DFT results

3C-silicon carbide, tantalum-for-carbon substitution (Ta_C), BTE-RTA, T = 300 K, n_def = 1 × 10^20 cm^-3, charge q = +3, Ta relaxed into a vacancy–Ta_i-like complex, phonon–electron scattering omitted / r²SCAN + T-matrix and Boltzmann transport (remark: this method missed its lab check on dopants that give free carriers; the defect's scattering is probably a little low; may not be converged in the phonon mesh) / phonon frequency (below which 50% of the heat is carried) 1.7 THz / phonon mean free path (below which 50% of the heat is carried) 2100 nm